Simulation summary

| crystal | system | theory | remark | quadrupole coupling C_Q of ¹¹⁵In [MHz] |
|---|---|---|---|---|
| amorphous InGaZnO4 | In atom (bonded to 6 O; 2.28 Å from the defect) at an O vacancy (charge +2; the missing O was bonded to 1 In and 3 Zn; nearest metals Zn at 2.0 Å, Zn at 2.1 Å, In at 2.3 Å, Zn at 2.6 Å and In at 3.2 Å) | HSE06 on r2SCAN geometries | such values missed their lab check, which had only other elements; a learned potential made the glass | 325 |